DFT results

Li-doped rocksalt Zn0.67Mg0.33O with 4.17% cation substitution and charge-compensating vacancies on 2.08% of the oxygen sites, σ = 0, single SQS configuration, Zn30Mg16Li2O47 | r2SCAN+rVV10 (remark: not checked against measurements) | lattice parameter a: 4.230 Å
H2* → 2 H* on acac-precovered Ru(10-15) (2.4 acac/nm²), 1.69 nm² cell, acac: acetylacetonate | r2SCAN+rVV10//rev-vdW-DF2 (remark: the same calculation in rev-vdW-DF2 missed its lab check on clean surfaces' barriers; the clean surface's cell may differ in width) | change in transition-state energy from the clean surface, with both energies relative to the gas: 0.09 eV
hydroxylated bixbyite In2O3(111), with 3.4 bridging OH per nm², Cl atom (in Cl5Si2; bonded to Si; one of 4 alike) of the adsorbed product of the step O-H* + Si2Cl6 → O-Si(SiCl3)Cl2* + HCl (SiCl3 = trichlorosilyl), coverage 0.56 per nm² | r2SCAN+rVV10 (remark: the product may have lower forms) | d_Cl-Si: 2.04 Å | height above the topmost non-hydrogen atom of the adsorbate-free surface: 2.2 Å
hexagonal La2O3 (P-3m1), chromium dopant on a lanthanum site, charge 0, spin 3/2, about Cs symmetry, nucleus: Cr with 4 O at 1.86 to 1.94 Å, part of the defect and with the most spin | PBEsol on HSE06 geometries | site spin magnetisation (Voronoi-cell integration): 2.660 electrons
monoclinic ZrO2 (P21/c), hafnium dopant on a zirconium site paired with a titanium dopant on a zirconium site, charge -2, spin 1, about C1 symmetry, nucleus: Hf with 7 O at 2.08 to 2.27 Å, part of the defect, 3.4 Å from the atom with the most spin | PBEsol on HSE06 geometries (remark: hardly checked against measurements for such a metal; the isotropic part lacks core polarization) | ¹⁷⁷Hf isotropic hyperfine parameter a_iso: 5.03 MHz | ¹⁷⁷Hf anisotropic hyperfine parameter b (A∥ = a + 2b): -0.15 MHz
baddeleyite-type HfO2, nitrogen dopant on an oxygen site paired with a titanium dopant on a hafnium site, charge 0, spin 1/2, on the O site with 3 Hf at a mean 2.08 Å, about C1 symmetry, nucleus: O with 3 Hf at 2.13 to 2.22 Å and 1 Ti at 2.29 Å, 2.89 Å from the atom with the most spin | hybrid DFT (HSE06) (remark: this charge is never the stable one) | ¹⁷O Fermi contact term: -7.91 MHz | ¹⁷O anisotropic HFCC A_aniso (A∥ = A_iso + 2A_aniso): -3.02 MHz | ¹⁷O NQCC: -1.29 MHz | η: 0.53 | site spin magnetisation (Voronoi-cell integration): 0.018 electrons | s contribution to the site's PAW-sphere spin magnetisation: 0.001 electrons
O-site C near the a-SiO2/a-InGaZnO4 interface, within non-crystalline InGaZnO4, 1.7 Å from interface no. 1 | DFT (r2SCAN) (remark: one site in one model; a metastable level in HSE06; the glass itself may hold the carrier; includes a wider rearrangement of the stack; the same calculation in HSE06 missed its lab check) | defect level (+3/+2) above EV of a-InGaZnO4: 1.00 eV
Ta2C (P-3m1), dissolved Os, rich limits set by the pure elements or spontaneous vacancies, ignoring other compounds | optB86b-vdW on r2SCAN geometries (remark: the same calculation in r2SCAN missed its lab check) | activation energy for Ta-vacancy-mediated diffusion at equilibrium under Ta-rich conditions, referenced to the most stable site: 8.27 eV | activation energy for Ta-vacancy-mediated diffusion at equilibrium under C-rich conditions, referenced to the most stable site: 7.27 eV
(001)-oriented SrTiO3/SrHfO3 perovskite superlattice, alternating 2 and 2 cation layers, stress-free, SG Pmc2₁ (No. 26), pseudocubic a ≤ b | DFT (PBEsol) (remark: the same calculation in PBEsol on the r2SCAN+rVV10 structure missed its lab check) | optical dielectric constant along the a axis: 4.93 | electronic dielectric constant ε∞ along b: 4.93 | c-axis electronic dielectric constant: 5.08
amorphous InGaZnO_x (In/Ga/Zn molar ratio 2/1/3), O atom (bonded to 2 In and 2 Zn; 2.17 Å from the defect) at an O vacancy holding two H (charge +2; as one H on metal and a hydroxyl; the missing O was bonded to 4 In; nearest metals In at 2.2 Å, In at 2.2 Å, In at 2.5 Å, Zn at 3.0 Å and In at 3.1 Å) | HSE06 on r2SCAN geometries (remark: such values missed their lab check; a learned potential made the glass; includes a lasting rearrangement of the glass) | C_Q (e²qQ/h) of ¹⁷O: -2.55 MHz
Pt(001)/P4mm-BaTiO3(001)/Pt(001) junction in short circuit, 25 cation planes (BaO termination), fcc Pt in-plane strained to match the film, abrupt single-domain, at the interface P points toward | r2SCAN+rVV10 (remark: not checked against measurements) | d(outermost film cations–first electrode plane): 3.13 Å | buckling Δz of the first electrode plane: 0.04 Å | σ_Bader (electrode half next to the interface): -1.74 e/nm² | average Bader charge of the film's outermost O atoms: -1.23 e | height of the film's outermost O atom relative to its last cation plane: -0.17 Å
amorphous InGaZnO_x (In/Ga/Zn molar ratio 2/3/1), O atom (bonded to 1 In, 2 Ga and 1 Zn; 2.75 Å from the defect) at an O vacancy with one H 2.9 Å away (charge -1; as H on metal; the missing O was bonded to 1 In and 2 Ga; the metals nearest to the vacant site are Ga at 1.4 Å, Ga at 1.6 Å, In at 2.2 Å, Ga at 2.8 Å and Ga at 3.5 Å) | HSE06 on r2SCAN geometries (remark: such values missed their lab check; a learned potential made the glass; metals trap two of the electrons, and in HSE06 such forms are almost never as stable as charge +1) | C_Q (e²qQ/h) of ¹⁷O: -3.10 MHz
β-Si3N4(0001) with 6.0 NH2 and 6.0 NH per nm², reaction N-W(NtBu)2(NMe2)* + NH3 + NH3 → N-W(NtBu)2(NH2)* + HNMe2 + NH3 (co-reactant's ligand exchange; following N-H* + W(NtBu)2(NMe2)2 → N-W(NtBu)2(NMe2)* + HNMe2; the grafted W is bonded to one NH of the surface), 1.50 nm² cell | HSE06-D3(BJ)//r2SCAN+rVV10 | E_LUMO − E_vac of the slab after reaction, with any gaseous byproduct removed: -0.89 eV
Si-Br acid hydrolysis of Si(SiH3)3-Br with H3O⁺ (halogen-etched Si cluster model, aqueous), 1 M etchant, 2 more waters treated explicitly, associative channel | r2SCAN-D4/SMD//B3LYP-D4 (remark: this method missed its lab check; in ωB97M-V/SMD it lies below a neighboring minimum, so is no barrier from that side; probably too high, as the hydronium must stay beside the bond) | G(TS1) − G(separated reactants) for Si–O formation at 25 °C: 54.8 kJ/mol
transition state for the gas-phase ligand-exchange reaction IrCl(CO)3 + SiH2Cl2 → IrH(CO)3 + SiHCl3, spin multiplicity 1, reaction step 1/2 | ωB97X-D3(BJ) | Ir–Cl distance (bond broken in the reaction): 2.37 Å | Ir–Cl Mayer BO (bond cleaved in the reaction): 0.71 | Si–H distance (bond broken in the reaction): 1.54 Å | Si–H Mayer BO (bond cleaved in the reaction): 0.81 | r(Ir–H) for the bond made in the reaction: 1.88 Å | iridium-hydrogen bond order from Mayer analysis for the bond that the reaction forms: 0.14
MoSi2 (I4/mmm), Bi on Si's site, rich limits set by the pure elements or spontaneous vacancies, ignoring other compounds | optB86b-vdW on r2SCAN geometries (remark: not checked against measurements; may not be converged with the cell's size) | solution energy of Bi under Mo-rich conditions, relative to bulk Bi: 3.09 eV | solution energy of Bi under Si-rich conditions, relative to bulk Bi: 3.78 eV